{"compound": "hydroxylated α-Al2O3(0001) with 15.3 bridging OH per nm²", "system": "reaction O-H* + In(acac)3 → O-In(acac)2* + Hacac (first ligand exchange), cell area 1.37 nm²", "method": "r²SCAN+rVV10", "change in the cell's outward dipole (after the step, with any gaseous product gone, from the surface before the step) [e Å]": -0.09}
{"compound": "ferroelectric t-PbTiO3(001) (P4mm) between (001)-oriented chromium plates with no voltage across them", "system": "16 cation planes thick, ending in TiO2 below and PbO above, bcc Cr strained to fit the film, abrupt single-domain model, polarized toward the top interface, planes counted from the interface that the polarization points away from", "method": "r²SCAN+rVV10", "remark": "not checked against measurements", "density of states at the Fermi level in cation plane 7 [per eV per cation]": 0.00038, "density of states at the Fermi level in cation plane 8 [per eV per cation]": 6e-05, "density of states at the Fermi level in cation plane 9 [per eV per cation]": 0.0038, "density of states at the Fermi level in cation plane 10 [per eV per cation]": 0.00033, "density of states at the Fermi level in cation plane 11 [per eV per cation]": 0.027, "density of states at the Fermi level in cation plane 12 [per eV per cation]": 0.0014}
{"compound": "slab of GaN(0001) passivated with NH2 on ¾ of its uppermost Ga atoms and NH3 on the remaining ¼", "system": "etch step *Ga + *NH2 + HCl(g) + H2O(g) → *Ga-Cl + H2O(g) + NH3(g) (HCl turning NH2 into NH3, with H2O as the proton's relay), 1.05 nm² supercell", "method": "ωB97M-V//r²SCAN+rVV10", "remark": "not checked against measurements; the polar slab has an unscreened field; the saddle may be that of another motion", "activation barrier (from an intermediate) [eV]": 1.18, "transition-state energy (relative to the separated reactants) [eV]": -0.16, "reverse barrier (from the adsorbed products) [eV]": 1.66}
{"compound": "beta-gallia", "system": "Cd substituting for Ga, q = -1 defects on Ga(oct) sites at 1E20/cm³, excl. free-carrier scattering, directional avg.", "method": "r²SCAN + T-matrix and Boltzmann transport", "remark": "this method missed its lab check on dopants that give free carriers; the defect's scattering is probably a little low", "lattice thermal conductivity at 200 K [W/(m K)]": 23.3, "lattice thermal conductivity at 400 K [W/(m K)]": 11.5, "lattice thermal conductivity at 600 K [W/(m K)]": 7.76}